| Compound | System | Functional | Remark | Result |
|---|---|---|---|---|
| Cl/Si(100) at a coverage of 10.2 atoms/nm² (starting from the clean p(2×2) buckled-dimer surface) | one impact of a neutral 15 eV Ar atom, incident along the normal, aimed at a point 0.1 Å from the middle of the widest gap between the top atoms, on a line that passes 0.29 Å from Cl 1.1 Å below the top and 0.60 Å from Si 3.0 Å below the top, slab at 0 K, at the moment of the greatest force on the projectile | r2SCAN molecular dynamics | one trajectory, not a mean | force acting on the projectile 22.0 eV/Å; separation between the projectile and its nearest Cl neighbour 1.79 Å; projectile depth coordinate measured from the host's highest atom (positive into the solid) -0.41 Å; projectile kinetic energy 3.25 eV |
| bare amorphous Al2O3 | one impact of a neutral 50 eV Ar atom, incident along the normal, on a line that passes 0.83 Å from O 1.5 Å below the top and 1.21 Å from Al 1.9 Å below the top, slab at 0 K, at the moment of the greatest force on the projectile | r2SCAN molecular dynamics | one trajectory, not a mean; a learned potential made the glass | force acting on the projectile 34.4 eV/Å; separation between the projectile and its nearest O neighbour 1.55 Å; projectile depth coordinate measured from the host's highest atom (positive into the solid) 0.60 Å; projectile kinetic energy 27.26 eV |
| clean W(100) surface | one impact of a neutral 25 eV He atom, incident along the normal, on a line that passes 0.93 Å from W at the top and 1.44 Å from W 1.5 Å below the top, slab at 0 K, at the moment of the greatest force on the projectile | r2SCAN molecular dynamics | one trajectory, not a mean | force acting on the projectile 83.4 eV/Å; separation between the projectile and its nearest W neighbour 1.04 Å; projectile depth coordinate measured from the host's highest atom (positive into the solid) 1.38 Å; projectile kinetic energy 2.23 eV |
| clean Mo(110) surface | one impact of a neutral 5 eV F atom, incident along the normal, on a line that passes 0.87 Å from Mo at the top and 0.84 Å from Mo 2.1 Å below the top, slab at 0 K, at the moment of the greatest force on the projectile | r2SCAN molecular dynamics | one trajectory, not a mean | force acting on the projectile 34.2 eV/Å; separation between the projectile and its nearest Mo neighbour 1.46 Å; projectile depth coordinate measured from the host's highest atom (positive into the solid) -1.14 Å; projectile kinetic energy 2.86 eV |